DFT results

GaO6Sc3 [R3], biaxially strained by +1% in the (0001) plane by r2SCAN -> strain normal to the (0001) plane -0.889 %
nickel monoaluminide [R-3m], biaxially strained by +3% in the (0001) plane by PBEsol -> strain normal to the (0001) plane -1.529 %
WMoN2 [P-3m1], -1.5% biaxial strain in the (0001) plane by PBE -> strain normal to the (0001) plane 0.941 %
GaAlAs2 [P3m1], +4.5% biaxial strain in the (0001) plane by PBEsol -> strain normal to the (0001) plane -1.846 %
Co6Nb7 mu phase, biaxially strained by -0.75% in the (0001) plane by PBE -> strain normal to the (0001) plane 0.626 %
ordered W0.5Mo0.5C [P63/mmc], biaxially strained by -0.75% in the (0001) plane by PBEsol -> strain normal to the (0001) plane 0.335 %
CGe3Si2Sn2 [R3m], biaxially strained by -1% in the (0001) plane by PBEsol -> strain normal to the (0001) plane 0.424 %
BiGe2SbSe5 [R3m], biaxially strained by -1% in the (0001) plane by rev-vdW-DF2 -> strain normal to the (0001) plane 0.973 %
ordered Sb2Se0.75Te0.25 [P3m1], biaxially strained by -2.4% in the (0001) plane by r2SCAN -> strain normal to the (0001) plane 3.777 %
ordered Ge1.5Si1.5N4 [P-6], biaxially strained by -1% in the (0001) plane by PBE -> strain normal to the (0001) plane 0.431 %
SnSi5 [P3m1], -1% biaxial strain in the (0001) plane by PBE -> strain normal to the (0001) plane 0.431 %
calcite-type gallium borate [R-3c], biaxially strained by +2% in the (0001) plane by PBEsol -> strain normal to the (0001) plane -1.523 %
hexagonal La2O3 [P-3m1], -0.8% biaxial strain in the (0001) plane by PBEsol -> strain normal to the (0001) plane 1.035 %
anti-CdI2-type tantalum hemicarbide, biaxially strained by -1.2% in the (0001) plane by PBEsol -> strain normal to the (0001) plane 0.707 %
BiLi2NbO6 [R-3], biaxially strained by +1.5% in the (0001) plane by PBE -> strain normal to the (0001) plane -1.354 %
BiIn5Sb4 [R3m], biaxially strained by +2.4% in the (0001) plane by PBEsol -> strain normal to the (0001) plane -1.543 %